First-principles data

Calculations on orthorhombic CuLa2Te5Y [No. 36] with r²SCAN+rVV10 yield a computed least direct gap of 0.33 eV and a computed band gap with spin-orbit coupling of 0.23 eV.
With r²SCAN, we obtain for tetragonal La5SiZn2 [No. 140] a field gradient Vzz (Zn) of 1.85 ×10²¹ V/m², a field gradient's asymmetry (Zn) of 0.12, a quadrupole coupling size (Zn) of 5.45 MHz, a highest NQR line (Zn) of 1.63 MHz, a field gradient Vzz (Si) of -3.02 ×10²¹ V/m² and a field gradient's asymmetry (Si) of 0.00.
Calculations on Ti3B4 [Immm] with r²SCAN yield an elastic constant (C11) of 608 GPa, an elastic constant (C12) of 97.0 GPa, an elastic constant (C13) of 50.2 GPa, an elastic constant (C22) of 436 GPa, an elastic constant (C23) of 116 GPa and an elastic constant (C33) of 533 GPa.
With r²SCAN, we obtain for monoclinic C2SSe2Y6 [No. 12] an elastic constant (C44) of 59.1 GPa, an elastic constant (C55) of 66.7 GPa, an elastic constant (C66) of 65.2 GPa, an elastic constant (C15) of -13.4 GPa, an elastic constant (C25) of 16.4 GPa and an elastic constant (C35) of 5.6 GPa.
With r²SCAN, we obtain for tetragonal Cu3F12LiRb4 [No. 139] a mean electron mass of 0.76 electron masses.
With r²SCAN+U, we obtain for triclinic Cr2MnO8Rb [No. 2] a hole mass (at 6° from [1−10]) of 3.1 m_e, a hole mass (at 4° from the normal to the ab plane) of 12 m_e and a hole mass (at 7° from [110]) of 25 m_e.
Calculations on trigonal Cr2O6U [No. 162] with HSE yield a sizes of the largest moments within atomic spheres (Cr) of 2.40 μB.
With r²SCAN+rVV10, we obtain for monoclinic Na3Te4U [No. 13] an electron mass (at 3° from c) of 4.9 m_e.
Calculations on cubic NiSSn [No. 198] with r²SCAN yield a sunlight absorbed by an opaque piece of 49 %, a daylight through a 10 nm film of 24 % and a mean interband ε2 from 800 to 2500 nm of 20.
Calculations on BaLaMg17 [R3m] with r²SCAN yield a nearest neighbours (Mg–Mg) of 3.00 Å, a nearest neighbours (La–Mg) of 3.58 Å and a nearest neighbours (Ba–Mg) of 3.72 Å.
With r²SCAN+rVV10, we obtain for Zr(IO3)4 [P4/n] a field gradient Vzz (Zr) of 5.54 ×10²¹ V/m², a field gradient's asymmetry (Zr) of 0.00, a quadrupole coupling size (Zr) of 23.6 MHz, a highest NQR line (Zr) of 7.07 MHz, a field gradient Vzz (I) of -55.6 ×10²¹ V/m² and a field gradient's asymmetry (I) of 0.22.
With r²SCAN+rVV10, we obtain for monoclinic NpPdTe3Tl [No. 11] a sizes of spin moments (with spin-orbit coupling, Np) of 3.38 μB.
With r²SCAN, we obtain for BaSr3Al8 [P3m1] a states at the Fermi level per eV per atom of its element (Ba 5d) of 0.45, a states at the Fermi level per eV per atom of its element (Sr 4d) of 0.41 and a states at the Fermi level per eV per atom of its element (Al 3p) of 0.34.
With r²SCAN+U, we obtain for monoclinic Ba2O6WY [No. 12] a mean electron mass of 0.79 electron masses.
Calculations on tetragonal Mn2RhTi3 [No. 123] with r²SCAN yield an interband ε2 (0.5 eV) of 59, an interband ε2 (0.75 eV) of 44, an interband ε2 (1 eV) of 36, an interband ε2 (1.25 eV) of 34, an interband ε2 (1.5 eV) of 32 and an interband ε2 (2 eV) of 25.
With r²SCAN, we obtain for cubic In2NOSc6 [No. 225] an electrons per atom (filled shells, Sc 3d) of 1.8, a band centre from the Fermi level (filled shells, Sc 3d) of -2.24 eV, an electrons per atom (filled shells, In 5s) of 1.2, a band centre from the Fermi level (filled shells, In 5s) of -6.52 eV, an electrons per atom (filled shells, In 5p) of 2.9 and a band centre from the Fermi level (filled shells, In 5p) of -2.29 eV.